First-principles data

| Compound | System | Functional | Remark | Ru 3d5/2 core-electron binding energy (CEBE) from EF on a scale anchored to one measured line [eV] | Ru 3d5/2 BE shift from the substrate signal [eV] |
|---|---|---|---|---|---|
| (2×2)-O_hcp/Ru(0001) at θ_O = 0.25 | surface Ru atom (bonded to 9 Ru, and to Cl of the adsorbate; 1.2 Å below the adsorbate-free surface's top heavy atom; one of 2 alike) beside intact adsorbed TaCl5, coverage 0.99 × 10¹⁴ cm⁻² | PBEsol ΔSCF on r2SCAN+rVV10 geometries | its lab check passed, but had no case like this | 279.70 | -0.30 |